Computed values

DFT (LDA) run on Cu2Ga2STe3 (C2) (remark: doubtful: it includes the strain energy of another functional's geometry) finished: formation energy = -0.31 eV per atom
PET-OMat-S (machine-learned potential) run on γ-magnesium silver antimonide finished: formation energy = -0.22 eV per atom
DFT (PBEsol) run on chalcopyrite silver aluminum sulfide (I4̄2d, No. 122) finished: formation energy = -0.77 eV per atom
r²SCAN+D3(BJ) run on Sc₃CuGa₅ (P6̄2m, No. 189) finished: formation energy = -0.67 eV per atom
SevenNet-l3i5+D3(BJ) (machine-learned potential) run on K₂SrOsO₆ (Fm3̄m, No. 225) finished: formation energy = -1.70 eV per atom
hybrid DFT (HSE06) run on Ti₄C₂SbTe (P6̄m2, No. 187) (remark: doubtful: it includes the strain energy of another functional's geometry) finished: formation energy = -0.83 eV per atom
r²SCAN-L run on ordered In₀.₄Al₀.₆As₀.₈Sb₀.₂ (Cm, No. 8) (remark: doubtful: it includes the strain energy of another functional's geometry) finished: formation energy = -0.43 eV per atom
rMS-RPBEl run on YScSeS (Cm, No. 8) (remark: doubtful: it includes the strain energy of another functional's geometry) finished: formation energy = -1.78 eV per atom
DFT (r2SCAN) run on ordered Sc₀.₂₅Ga₀.₅Al₀.₂₅N (P4̄2m, No. 111) finished: formation energy = -1.15 eV per atom
DFT (LDA) run on In₆P₂As₃Sb (Pmm2, No. 25) (remark: doubtful: it includes the strain energy of another functional's geometry) finished: formation energy = -0.18 eV per atom
SevenNet-0 (machine-learned potential) run on TiMoRh3Co3 (P-4m2) finished: formation energy = -0.26 eV per atom
hybrid DFT (HSE06) run on W₅Nb₄ (C2/m, No. 12) finished: formation energy = -0.05 eV per atom
DFT (PBEsol) run on calcium cyanamide (CaCN₂) (R3̄m, No. 166) finished: formation energy = -0.95 eV per atom [experimental value: formation enthalpy = -352 kJ/mol (298 K)]
DFT (r2SCAN) run on CaMg₆La (P6̄m2, No. 187) finished: formation energy = -0.06 eV per atom
DFT (r2SCAN) run on RbNa₂LaI₆ (R3, No. 146) finished: formation energy = -1.77 eV per atom
DFT (PBEsol) run on K₂CsOBr (P4/mmm, No. 123) finished: formation energy = -1.37 eV per atom
SevenNet-0 (machine-learned potential) run on Fe2SnGe (Fm-3m) finished: formation energy = 0.13 eV per atom
DFT (r2SCAN) run on zircon-type scandium phosphate (I4₁/amd, No. 141) finished: formation energy = -3.22 eV per atom
BEEF-vdW run on ordered Sr₁.₅Ca₀.₅Ga (P4/mmm, No. 123) finished: formation energy = -0.26 eV per atom
DFT (PBEsol) run on Zr₂TiRh (P4/mmm, No. 123) finished: formation energy = -0.39 eV per atom
DFT (PBEsol) run on CdSiPAs (I2₁2₁2₁, No. 24) finished: formation energy = -0.14 eV per atom
hybrid DFT (HSE06) run on GaScAl2N4 (Cm) finished: formation energy = -1.15 eV per atom
DFT (r2SCAN) run on Co₄AlIn₂Ge (Pmmm, No. 47) finished: formation energy = 0.05 eV per atom
vdW-DF-cx run on Sn₄C₃Ge (I4̄2m, No. 121) finished: formation energy = 0.76 eV per atom